Formula; Symmetry; System; Theory; Remark; Result; experiment
Au3Ir2Hf3; P-62m; Cd substitutional on Au (Cd_Au), 1-in-9 replacement; r²SCAN; -; "a-axis lattice constant 7.308 Å; c 3.170 Å; mean distance between the dopant and its 12 nearest neighbours 3.066 Å; ΔV/V (per-atom volumes) 0.742 %"; -
(110)-oriented BSi2As surface; I-42d; t_film = 3.6 Å; r²SCAN; -; ionization potential 4.93 eV; -
Ni7PtMnPd3; Pmm2; -; GGA-PBEsol; -; mean atomic volume 12.1 Å³/atom; -
In3AgIr2Y3; P-62m; -; PET-OMat-S (machine-learned potential); -; bulk modulus B_0 90 GPa; -
Co3Fe4Mn; R-3m; neutral Fe-on-Mn antisite (Fe_Mn), 32-atom supercell, referenced to the pure elements; SevenNet-0 (machine-learned potential); -; formation enthalpy -0.50 eV; -
Al16Pt7Ti6; Fm-3m; Co substitutional on Pt (Co_Pt) (site 1 of 2), 1-in-7 replacement; GGA-PBEsol; -; DOS within ~0.4 eV of E_F 0.358 states/eV per atom; -
RhKSe2; R-3m; -; HSE; -; "calculated max. energy gap near E_F 1.817 eV; calculated occupied-unoccupied gap 1.817 eV"; -
Nb3WV2C6; Pm; Zr substituting for Nb (site 3 of 3), 1 in 6; GGA-PBEsol; -; DOS within ~0.4 eV of E_F 0.425 states/eV per atom; -
Cu4Au2Pt; I4/mmm; Al substitutional on Pt (Al_Pt), 1-in-4 replacement; GGA-PBEsol; -; DOS within ~0.4 eV of E_F 0.339 states/eV per atom; -
La2SeF2Cl2; R-3m; neutral La vacancy, 28-atom cell, from the pure elements; optB88-vdW; doubtful: it includes the strain energy of another functional's geometry; formation enthalpy 9.75 eV; -
UNa2Te2O10; C2/m; neutral missing O atom (V_O) (site 4 of 5), 30-atom simulation cell; HSE; -; "calculated max. energy gap near E_F 3.023 eV; calculated occupied-unoccupied gap 3.023 eV"; -
Sr2GeO4; Fddd; Ga substituting for Ge, 1 in 4; r²SCAN; -; "calculated max. energy gap near E_F 3.899 eV; calculated occupied-unoccupied gap 0.000 eV"; -
Sn2Ga3PtCa3; P-62m; -; HSE; -; calculated E_g 0.00 eV; -
Zr2Ti5NiSi8; Pm; -; LDA; -; DOS within ~0.4 eV of E_F 0.552 states/eV per atom; -
Zn8Cu4Ag; C2/m; neutral missing Zn atom (V_Zn) (site 3 of 4), 26-atom supercell, referenced to the pure elements; GGA-PBEsol; doubtful; formation enthalpy 1.25 eV; -
chalcopyrite ZnGeAs2; I-42d; Be substituting for Zn, 1 in 8; BEEF-vdW; -; "calculated max. energy gap near E_F 0.357 eV; calculated occupied-unoccupied gap 0.357 eV"; undoped ZnGeAs2 (I-42d): band gap 1.15 eV
MoNbTaP3; Cm; neutral missing P atom (V_P) (next to 3 Mo, 2 Nb and 1 Ta), 36-atom simulation cell; GGA-PBEsol; -; DOS within ~0.4 eV of E_F 0.424 states/eV per atom; -
(110)-oriented AlMn2Ti surface; Fm-3m; t_film = 4.2 Å; TM; doubtful; "DOS within ~0.2 eV of E_F 1.006 states/eV per atom; degree of spin polarisation around E_F -49.75 %; maximum site-projected spin moment 2.846 μB"; -
Mo2VTi2; R-3m; Hf substitutional on Ti (Hf_Ti), 1-in-14 replacement; r²SCAN; -; ΔE_sub 0.43 eV; -
(11-20)-oriented AuAgCa2As2 surface; P-6m2; t_film = 8.8 Å; LDA; -; ionization potential 4.26 eV; -
(110)-oriented PdMoV2 surface; P4/mmm; t_film = 4.3 Å; r2SCAN+SOC; -; surface energy σ 2.22 J/m2; -
SrTeH2F4; P-1; -; HSE; doubtful: it includes the strain energy of another functional's geometry; mixing energy relative to SrTeF6 and SrTeH6 in the C2/m structure 59.97 meV atom⁻¹; -
(100)-oriented TcSrO3 surface; C2/m; t_film = 6.1 Å; r²SCAN; -; ionization potential 3.35 eV; -
MgRhPdGa; F-43m; neutral Mg vacancy, 32-atom cell, from the pure elements; r2SCAN+D3(BJ); -; formation enthalpy 1.72 eV; -
AlPt2TiSr; I-4m2; Hg substitutional on Al (Hg_Al), 1-in-5 replacement; LDA; -; DOS within ~0.4 eV of E_F 0.922 states/eV per atom; -
NiRh4; I4/m; -; r2SCAN+rVV10; -; mean atomic volume 13.0 Å³/atom; -
Pt4IrSc5; P4/mmm; -; GGA-PBEsol; -; wavenumber of the lowest-lying optical phonon at the Brillouin zone centre (negative if imaginary) 45.05 cm⁻¹; -
(100)-oriented Bi2CdCa2 surface; Cmc2_1; t_film = 4.7 Å; HSE; -; ionization potential 4.58 eV; -
ScW2Al4; I4/mmm; Sn substituting for Al, 1 in 16; GGA-PBEsol; -; DOS within ~0.4 eV of E_F 0.481 states/eV per atom; -
PtGeS2Se; C2/m; -; r2SCAN+rVV10; -; "a-axis lattice constant 14.47 Å; lattice parameter b 3.525 Å; c 9.415 Å; β angle of the conventional unit cell 109.7 °"; -
TaCo2B4; Immm; (100) surface, 7.6 Å film; BEEF-vdW; doubtful: it includes the strain energy of another functional's geometry; surface energy σ 3.35 J/m2; -
Al3FeSi2; I4cm; neutral missing Fe atom (V_Fe), 24-atom simulation cell; r2SCAN+rVV10; -; DOS within ~0.4 eV of E_F 0.316 states/eV per atom; -